amorphous In-Ga-Zn oxide (In:Ga:Zn = 5:1:6), Zn atom (neighbours O at 1.97, 2.00 and 2.15 Å; H at 1.60 Å; nearest metal Zn at 2.77 Å; 1.6 Å from the defect) at interstitial H (charge -1; as H on metal; nearest metals Zn at 1.6 Å, Zn at 1.7 Å, In at 3.1 Å, In at 3.4 Å and Zn at 3.4 Å) / LAK on r²SCAN geometries (remark: such values missed their lab check; a learned potential made the glass; usually not the lowest form at this charge; includes a lasting rearrangement of the glass; the sign means little, as η is near 1) / quadrupole coupling C_Q of ⁶⁷Zn: 26.5 MHz / field-gradient asymmetry η: 0.97
wurtzite AlN (space group P63mc), Sb on N's site, net spin 0 μB at charge +4 and 1 μB at charge +3, in a metastable form at charge +3 / r²SCAN (remark: one charge is never the lowest (negative U); the spin is unsure; a lower electronic state was found; an unsure charge correction; one charge would lose its carrier to a band; such values missed their lab check) / emission width at 0 K (electron capture at charge +4): 0.52 eV